Relaxed structures from a DFT study of Fe on Ga's site at the perfect basal screw dislocation in GaN (P63mc)

They can include metastable forms and reference structures, such as a clean host or a free molecule. Learned potentials proposed many of the starting structures, and made any amorphous part.

The defect in the dipole's cell (FeGa287N288, net moment 5 μB), relaxed in r2SCAN:
576
Lattice="16.6421 -15.5336 1.5917 16.5744 15.5336 -1.592 0 0 12.7345" pbc="T T T"
N 23.269 7.444 -0.686
Ga 10.364 8.083 -0.627
N 12.205 7.45 -0.475
Ga 21.432 8.092 -0.516
N 21.436 10.045 -0.495
Ga 12.21 10.669 -0.487
N 21.429 4.877 -0.406
Ga 12.218 5.499 -0.417
N 17.759 7.453 -0.409
Fe 15.898 8.086 -0.399
N 15.9 10.051 -0.401
Ga 17.742 10.681 -0.397
N 15.904 4.865 -0.312
Ga 17.743 5.506 -0.323
N 17.737 12.632 -0.322
Ga 15.896 13.263 -0.297
N 12.203 2.261 -0.184
Ga 21.402 2.926 -0.246
N 17.724 2.274 -0.136
Ga 15.892 2.915 -0.145
N 15.928 -0.318 0.137
Ga 17.756 0.328 0.113
N 21.446 -0.32 0.203
Ga 12.24 0.316 0.181
N 3.86 2.275 0.208
Ga 29.743 2.912 0.195
N 17.768 -2.903 0.324
Ga 15.929 -2.268 0.299
Ga 23.253 0.35 0.276
N 12.246 -2.919 0.39
Ga 21.462 -2.271 0.419
N 10.429 -0.325 0.378
N 26 2.248 0.35
Ga 10.413 -2.269 0.533
N 23.298 -2.893 0.629
Ga 7.609 2.903 0.562
N 7.612 4.853 0.612
Ga 26.052 5.49 0.629
N 10.404 -5.499 0.654
Ga 23.308 -4.848 0.656
N 27.012 -5.499 0.94
Ga 6.701 -4.848 0.939
Ga 24.203 8.085 0.884
N 6.691 -2.893 0.965
Ga 24.218 2.903 1.032
N 24.221 4.853 0.983
Ga 9.443 5.49 0.965
N 9.429 7.443 0.951
Ga 27.021 -2.269 1.061
N 20.505 7.462 1.093
Ga 13.131 8.087 1.124
N 13.137 10.035 1.111
Ga 20.506 10.68 1.114
N 28.853 -2.918 1.204
Ga 4.855 -2.271 1.175
N 27.038 -0.324 1.216
N 9.392 2.248 1.244
N 13.144 4.857 1.199
Ga 20.501 5.513 1.187
N 14.965 7.445 1.211
Ga 18.665 8.096 1.18
N 18.665 10.046 1.186
Ga 14.974 10.676 1.195
Ga 6.644 0.35 1.318
N 18.665 4.871 1.275
Ga 14.98 5.498 1.269
N 14.974 12.626 1.28
Ga 18.659 13.268 1.278
N 4.838 -0.319 1.391
Ga 28.848 0.317 1.413
N 20.469 2.274 1.386
Ga 13.134 2.91 1.399
Ga 18.646 2.921 1.434
N 32.536 -0.32 1.457
Ga 1.148 0.328 1.482
N 14.968 2.27 1.462
N 15.002 -13.264 1.725
N 18.686 -0.316 1.73
Ga 15 0.321 1.711
Ga 20.51 0.339 1.746
Ga 18.679 -12.612 1.753
N 13.175 -0.324 1.788
N 28.812 2.262 1.777
Ga 4.794 2.926 1.84
N 18.697 -10.662 1.912
Ga 15.015 -10.031 1.921
N 15.008 -2.909 1.907
Ga 18.692 -2.266 1.908
Ga 26.986 2.907 1.944
N 13.181 -10.675 1.987
Ga 20.534 -10.021 1.999
N 15.009 -8.081 1.993
Ga 18.694 -7.438 2.009
N 18.697 -5.488 1.999
Ga 15.009 -4.859 1.994
N 20.53 -2.902 2.011
Ga 13.17 -2.272 1.955
N 24.295 -0.312 2.02
Ga 9.445 0.319 1.961
N 6.589 2.242 2.025
N 20.534 -8.072 2.095
Ga 13.168 -7.447 2.061
N 13.172 -5.499 2.075
Ga 20.538 -4.854 2.072
N 9.465 -8.091 2.234
N 9.463 -2.906 2.166
Ga 24.248 -2.256 2.231
N 26.996 4.85 2.18
Ga 6.663 5.49 2.193
Ga 24.235 -7.448 2.302
N 24.242 -5.493 2.269
Ga 9.472 -4.857 2.259
N 7.635 -5.493 2.508
Ga 26.08 -4.856 2.519
Ga 7.641 -2.256 2.546
N 23.271 7.444 2.498
N 26.071 -2.906 2.611
N 10.387 4.85 2.597
Ga 23.272 5.49 2.585
Ga 10.363 8.083 2.558
N 12.202 7.45 2.71
Ga 21.435 8.093 2.669
N 21.437 10.045 2.689
Ga 12.209 10.668 2.697
N 3.923 -2.901 2.767
Ga 29.778 -2.272 2.823
N 7.687 -0.312 2.758
Ga 26.053 0.319 2.817
N 23.198 2.242 2.752
Ga 10.377 2.907 2.833
N 21.43 4.877 2.777
Ga 12.219 5.5 2.767
N 17.739 7.458 2.777
Ga 15.899 8.092 2.788
N 15.9 10.041 2.783
Ga 17.739 10.68 2.787
Ga 21.403 2.926 2.938
N 15.906 4.862 2.873
Ga 17.741 5.508 2.86
N 17.735 12.631 2.862
Ga 15.896 13.267 2.887
N 2.077 -0.315 3.048
N 29.783 -0.323 2.989
Ga 3.902 0.339 3.032
N 12.203 2.262 3.001
N 17.724 2.274 3.048
Ga 15.892 2.913 3.039
Ga 31.608 0.321 3.066
N 17.757 -13.26 3.322
Ga 15.926 -12.619 3.331
N 15.928 -0.318 3.321
Ga 17.756 0.328 3.296
N 21.446 -0.32 3.387
Ga 12.24 0.317 3.365
N 3.86 2.275 3.392
Ga 29.743 2.912 3.379
N 15.938 -10.669 3.499
Ga 17.774 -10.025 3.51
N 17.768 -2.903 3.508
Ga 15.929 -2.268 3.483
Ga 23.253 0.35 3.46
N 26.001 2.248 3.534
N 21.463 -10.657 3.592
Ga 12.253 -10.034 3.603
N 17.771 -8.075 3.593
Ga 15.931 -7.442 3.585
N 15.934 -5.493 3.587
Ga 17.772 -4.853 3.582
N 12.246 -2.918 3.574
Ga 21.462 -2.271 3.603
N 10.429 -0.324 3.562
N 12.24 -8.084 3.66
Ga 21.465 -7.442 3.702
N 21.469 -5.489 3.681
Ga 12.244 -4.866 3.673
Ga 10.413 -2.269 3.716
Ga 7.609 2.904 3.746
Ga 10.4 -7.451 3.812
N 10.404 -5.499 3.837
Ga 23.308 -4.848 3.839
N 23.298 -2.893 3.813
N 7.612 4.853 3.795
Ga 26.052 5.49 3.813
N 23.301 -8.09 3.872
N 27.011 -5.499 4.124
Ga 6.702 -4.848 4.122
N 6.691 -2.893 4.149
Ga 9.443 5.49 4.149
N 9.429 7.443 4.136
Ga 24.203 8.085 4.068
Ga 27.021 -2.269 4.245
Ga 24.218 2.903 4.216
N 24.221 4.853 4.166
N 20.502 7.462 4.275
Ga 13.134 8.086 4.307
N 13.137 10.035 4.294
Ga 20.505 10.68 4.297
N 28.853 -2.918 4.388
Ga 4.855 -2.271 4.359
N 27.038 -0.324 4.4
N 9.392 2.248 4.427
N 13.147 4.859 4.382
Ga 14.982 5.503 4.449
Ga 20.501 5.513 4.371
N 14.975 7.453 4.38
Ga 18.662 8.095 4.361
N 18.664 10.046 4.37
Ga 14.975 10.675 4.376
Ga 6.645 0.35 4.502
N 18.665 4.872 4.458
N 14.974 12.625 4.463
Ga 18.659 13.268 4.461
N 4.838 -0.319 4.575
N 32.536 -0.317 4.641
Ga 28.848 0.317 4.596
N 14.968 2.27 4.646
N 20.469 2.275 4.569
Ga 13.135 2.912 4.582
Ga 18.646 2.922 4.618
Ga 1.148 0.329 4.665
N 15.002 -13.264 4.908
Ga 18.679 -12.612 4.936
N 18.686 -0.316 4.914
Ga 15 0.321 4.895
Ga 20.51 0.339 4.93
N 13.175 -0.323 4.972
N 28.812 2.262 4.961
Ga 4.794 2.926 5.024
N 18.697 -10.662 5.096
Ga 15.015 -10.031 5.105
N 15.008 -2.909 5.091
Ga 13.17 -2.272 5.139
Ga 18.692 -2.266 5.092
Ga 9.445 0.319 5.145
Ga 26.986 2.907 5.128
N 13.181 -10.675 5.171
Ga 20.534 -10.021 5.183
N 15.009 -8.081 5.177
Ga 13.168 -7.447 5.245
Ga 18.694 -7.438 5.192
N 18.697 -5.488 5.183
Ga 15.009 -4.859 5.177
N 20.53 -2.902 5.195
N 24.295 -0.312 5.203
N 6.589 2.242 5.209
N 20.534 -8.072 5.279
N 13.172 -5.499 5.259
Ga 20.538 -4.854 5.256
N 9.463 -2.906 5.35
N 9.466 -8.091 5.418
Ga 9.473 -4.857 5.442
Ga 24.248 -2.256 5.415
N 26.997 4.85 5.364
Ga 6.662 5.49 5.377
Ga 24.234 -7.448 5.486
N 24.241 -5.493 5.453
N 7.635 -5.493 5.692
Ga 26.079 -4.857 5.703
Ga 7.641 -2.256 5.73
N 23.269 7.444 5.681
Ga 10.365 8.083 5.74
N 26.071 -2.906 5.795
N 10.388 4.851 5.781
Ga 23.272 5.49 5.768
N 7.687 -0.312 5.941
N 23.198 2.242 5.936
N 12.205 7.45 5.892
Ga 21.433 8.092 5.851
N 21.436 10.045 5.872
Ga 12.21 10.668 5.88
N 3.922 -2.901 5.95
Ga 29.778 -2.272 6.006
Ga 26.053 0.319 6
Ga 10.377 2.907 6.017
N 21.43 4.877 5.961
Ga 12.219 5.5 5.95
Ga 17.74 5.509 6.044
N 17.739 7.459 5.96
Ga 15.899 8.092 5.968
N 15.901 10.042 5.966
Ga 17.739 10.681 5.971
N 17.735 12.631 6.045
Ga 21.403 2.926 6.121
N 15.905 4.865 6.055
Ga 15.896 13.266 6.07
N 2.077 -0.315 6.231
N 29.784 -0.323 6.173
Ga 3.901 0.339 6.215
Ga 31.608 0.322 6.25
N 12.204 2.262 6.184
N 17.723 2.274 6.231
Ga 15.892 2.915 6.222
N 17.757 -13.259 6.506
Ga 15.926 -12.619 6.515
N 15.928 -0.318 6.504
Ga 12.24 0.317 6.548
Ga 17.756 0.328 6.48
N 21.446 -0.319 6.57
Ga 23.253 0.35 6.643
N 3.86 2.275 6.576
Ga 29.743 2.912 6.563
N 15.938 -10.669 6.683
Ga 17.774 -10.025 6.693
N 17.768 -2.903 6.691
Ga 15.929 -2.268 6.667
N 10.43 -0.324 6.745
N 26.001 2.248 6.717
N 21.463 -10.657 6.776
Ga 12.253 -10.034 6.786
N 12.241 -8.084 6.844
N 17.771 -8.075 6.777
Ga 15.931 -7.442 6.768
N 15.934 -5.493 6.771
Ga 17.772 -4.854 6.766
N 12.246 -2.918 6.757
Ga 21.462 -2.271 6.786
Ga 21.464 -7.442 6.885
N 21.469 -5.489 6.864
Ga 12.244 -4.865 6.856
Ga 10.413 -2.269 6.9
Ga 7.609 2.903 6.929
Ga 10.4 -7.451 6.996
N 10.405 -5.499 7.021
Ga 23.308 -4.848 7.023
N 23.298 -2.893 6.996
N 7.612 4.853 6.978
Ga 26.052 5.49 6.996
N 23.301 -8.09 7.056
N 27.012 -5.499 7.307
Ga 6.701 -4.848 7.306
N 6.691 -2.893 7.332
N 24.221 4.853 7.35
Ga 9.443 5.49 7.332
N 9.428 7.443 7.317
Ga 24.203 8.086 7.251
Ga 27.021 -2.269 7.428
Ga 24.218 2.903 7.399
Ga 4.854 -2.27 7.542
N 20.501 7.462 7.458
Ga 13.134 8.086 7.491
Ga 18.662 8.096 7.544
N 13.137 10.035 7.477
Ga 20.505 10.68 7.481
N 28.853 -2.918 7.571
N 27.038 -0.324 7.583
N 9.392 2.248 7.611
N 13.147 4.86 7.566
N 18.664 4.872 7.641
Ga 14.982 5.504 7.633
Ga 20.501 5.513 7.554
N 14.975 7.454 7.557
N 18.664 10.046 7.554
Ga 14.975 10.676 7.558
N 14.974 12.625 7.646
Ga 18.659 13.268 7.645
Ga 6.644 0.35 7.685
N 4.838 -0.319 7.758
N 32.536 -0.318 7.824
Ga 1.148 0.328 7.849
Ga 28.848 0.317 7.78
N 14.968 2.27 7.829
N 20.468 2.275 7.753
Ga 13.135 2.912 7.766
Ga 18.646 2.922 7.801
N 15.002 -13.263 8.092
Ga 18.679 -12.612 8.12
N 18.685 -0.316 8.097
Ga 15 0.322 8.079
Ga 20.51 0.339 8.113
N 28.812 2.262 8.145
N 13.176 -0.323 8.155
Ga 4.794 2.926 8.208
N 18.697 -10.661 8.279
Ga 15.015 -10.031 8.288
N 15.008 -2.909 8.274
Ga 13.17 -2.272 8.322
Ga 18.692 -2.266 8.275
Ga 9.445 0.319 8.328
Ga 26.986 2.907 8.311
N 13.181 -10.674 8.354
Ga 20.534 -10.021 8.366
N 15.009 -8.081 8.36
Ga 13.168 -7.447 8.428
Ga 18.694 -7.438 8.376
N 13.172 -5.499 8.443
N 18.697 -5.488 8.367
Ga 15.009 -4.859 8.361
Ga 20.538 -4.854 8.44
N 20.53 -2.902 8.379
N 24.295 -0.312 8.387
N 6.589 2.242 8.393
N 20.534 -8.072 8.463
N 9.463 -2.906 8.533
N 26.996 4.851 8.548
N 9.465 -8.091 8.601
N 24.241 -5.493 8.636
Ga 9.473 -4.857 8.626
Ga 24.248 -2.256 8.598
Ga 6.663 5.49 8.56
Ga 24.234 -7.448 8.668
N 7.635 -5.493 8.875
Ga 26.079 -4.856 8.886
Ga 7.641 -2.256 8.913
N 23.27 7.444 8.864
Ga 10.362 8.083 8.923
N 26.071 -2.906 8.978
N 10.387 4.85 8.964
Ga 23.272 5.49 8.952
Ga 21.434 8.092 9.033
N 3.922 -2.901 9.134
N 7.687 -0.312 9.125
N 23.198 2.242 9.12
N 21.43 4.877 9.144
Ga 12.219 5.5 9.134
N 12.2 7.45 9.073
N 17.738 7.459 9.143
Ga 15.898 8.093 9.148
N 15.9 10.042 9.148
N 21.437 10.045 9.055
Ga 12.209 10.669 9.063
Ga 29.778 -2.272 9.189
Ga 26.053 0.319 9.184
Ga 10.377 2.907 9.2
N 15.905 4.864 9.238
Ga 17.74 5.509 9.227
Ga 17.739 10.681 9.154
N 17.735 12.631 9.229
Ga 21.402 2.926 9.305
Ga 15.896 13.267 9.253
N 2.077 -0.315 9.415
N 29.784 -0.323 9.357
Ga 3.901 0.34 9.399
Ga 31.608 0.322 9.433
N 12.203 2.262 9.367
N 17.723 2.274 9.415
Ga 15.892 2.915 9.406
N 17.757 -13.259 9.689
Ga 15.926 -12.618 9.699
N 15.928 -0.318 9.688
Ga 12.24 0.317 9.732
Ga 17.756 0.328 9.663
Ga 29.743 2.912 9.746
N 21.446 -0.32 9.754
Ga 23.253 0.35 9.827
N 3.86 2.275 9.759
N 15.938 -10.669 9.867
Ga 17.774 -10.025 9.877
Ga 17.772 -4.853 9.95
N 12.246 -2.919 9.941
N 17.768 -2.903 9.875
Ga 15.929 -2.268 9.85
N 10.43 -0.324 9.929
N 26 2.248 9.901
N 21.463 -10.657 9.959
Ga 12.253 -10.034 9.97
N 12.24 -8.084 10.027
N 17.771 -8.075 9.961
Ga 15.931 -7.442 9.952
N 15.934 -5.493 9.954
N 21.469 -5.489 10.048
Ga 12.244 -4.866 10.04
Ga 21.462 -2.271 9.97
Ga 21.465 -7.442 10.069
Ga 10.413 -2.269 10.084
Ga 7.609 2.903 10.113
N 23.301 -8.09 10.239
Ga 10.4 -7.451 10.179
N 10.404 -5.499 10.204
Ga 23.308 -4.848 10.206
N 23.298 -2.893 10.18
N 7.612 4.853 10.162
Ga 26.052 5.49 10.18
Ga 24.203 8.085 10.435
N 27.011 -5.499 10.491
Ga 6.702 -4.848 10.489
N 6.691 -2.893 10.516
N 24.221 4.853 10.534
Ga 9.443 5.49 10.515
N 9.429 7.443 10.502
Ga 27.02 -2.268 10.612
Ga 24.218 2.903 10.583
N 20.505 7.462 10.639
Ga 4.855 -2.27 10.726
N 13.145 4.858 10.75
Ga 20.501 5.513 10.737
N 14.962 7.449 10.726
Ga 13.128 8.087 10.672
Ga 18.666 8.096 10.725
N 13.136 10.035 10.66
N 18.666 10.046 10.736
Ga 14.973 10.675 10.74
Ga 20.506 10.68 10.664
N 28.853 -2.918 10.754
N 27.038 -0.324 10.767
N 9.392 2.248 10.794
N 18.665 4.871 10.823
Ga 14.98 5.501 10.815
N 14.973 12.626 10.828
Ga 18.659 13.268 10.828
N 4.838 -0.319 10.942
Ga 6.644 0.35 10.869
N 20.469 2.274 10.937
Ga 13.134 2.911 10.95
N 32.536 -0.317 11.008
Ga 1.148 0.329 11.032
Ga 28.848 0.317 10.964
N 14.968 2.27 11.012
Ga 18.646 2.921 10.984
N 15.002 -13.263 11.276
Ga 18.679 -12.612 11.303
N 13.176 -0.324 11.339
N 18.685 -0.316 11.281
Ga 15 0.321 11.262
Ga 20.51 0.339 11.297
N 28.812 2.262 11.328
Ga 4.794 2.926 11.391
N 13.181 -10.674 11.538
N 18.698 -10.661 11.463
Ga 15.015 -10.031 11.472
Ga 20.534 -10.021 11.55
N 15.009 -8.081 11.544
Ga 15.009 -4.859 11.545
N 15.008 -2.909 11.458
Ga 13.17 -2.272 11.506
Ga 18.692 -2.266 11.459
Ga 9.445 0.319 11.512
Ga 26.986 2.907 11.495
N 20.534 -8.072 11.646
Ga 13.168 -7.447 11.612
Ga 18.694 -7.438 11.56
N 13.172 -5.499 11.626
N 18.698 -5.488 11.55
Ga 20.538 -4.854 11.623
N 20.53 -2.902 11.562
N 24.295 -0.312 11.571
N 6.589 2.242 11.576
N 9.463 -2.906 11.717
N 26.996 4.85 11.731
Ga 6.663 5.49 11.744
N 9.465 -8.091 11.785
N 24.242 -5.493 11.82
Ga 9.472 -4.857 11.809
Ga 24.248 -2.256 11.782
Ga 24.234 -7.448 11.853
N 7.635 -5.493 12.059
Ga 26.08 -4.856 12.07
Ga 7.641 -2.256 12.097
N 10.387 4.85 12.148
Ga 23.272 5.49 12.136
N 26.071 -2.906 12.162
N 3.923 -2.901 12.317
N 7.687 -0.312 12.309
N 23.198 2.242 12.303
Ga 29.777 -2.272 12.373
Ga 26.053 0.319 12.368
Ga 10.377 2.907 12.384
N 29.783 -0.323 12.54
N 2.077 -0.315 12.598
Ga 3.901 0.34 12.583
Ga 31.608 0.321 12.617
N 17.757 -13.259 12.873
Ga 15.926 -12.619 12.882
N 15.938 -10.669 13.05
N 21.463 -10.657 13.143
Ga 17.774 -10.025 13.061
N 17.771 -8.075 13.144
Ga 15.931 -7.442 13.136
N 15.934 -5.493 13.138
Ga 17.772 -4.854 13.133
Ga 12.253 -10.034 13.154
N 12.24 -8.084 13.211
N 21.469 -5.489 13.232
Ga 12.244 -4.866 13.224
Ga 21.465 -7.442 13.253
N 23.301 -8.09 13.423
Ga 10.399 -7.451 13.363
